| Compound | Space group | System | Method | E$_{f}$ [eV atom⁻¹] | measured |
|---|---|---|---|---|---|
| HfFe | Pm-3m | - | r2SCAN | -0.1 | - |
| L10 PdHg | - | - | r2SCAN | -0.2 | formation enthalpy = -11.3 kcal/mol |
| Bi$_{2}$FeAlO$_{6}$ | Pc | - | r2SCAN | -1.9 | - |
| Rb2HgSnTe4 | I-42m | - | r2SCAN+rVV10 | -0.7 | - |
| Ca3Ga2Si2 | Immm | - | r2SCAN | -0.6 | - |
| La$_{3}$Os$_{2}$O$_{10}$ | C2/m | - | r2SCAN | -2.5 | - |
| La$_{16}$VSi$_{11}$ | P-4 | - | PBEsol | -0.5 | - |
| Lu$_{6}$ScIn$_{5}$O$_{18}$ | Cm | - | r2SCANh | -3.0 | - |
| Ti3Al | P63/mmc | - | r2SCAN+rVV10 | -0.3 | formation enthalpy = -100.4 kJ/mol, or -0.2602 eV/atom (300 K) |
| Hf4BN2 | R-3m | - | r2SCAN | -1.3 | - |
| MgSnTeO$_{6}$ | P-31c | - | r2SCAN | -1.8 | - |
| Sr2GeO4 | I4/mmm | - | r2SCAN+U | -2.8 | - |
| Ti$_{40}$Si$_{32}$B | P2 | ISPIN = 1 | r2SCAN | -0.8 | - |
| FeB$_{2}$ | Pnma | - | r2SCAN+rVV10 | -0.2 | - |
| LiUO$_{2}$(BO$_{3}$) | P2$_{1}$/c | - | r2SCAN+rVV10 | -2.9 | - |
| Ga$_{2}$BiP | I-42d | - | r2SCAN+rVV10 | -0.2 | - |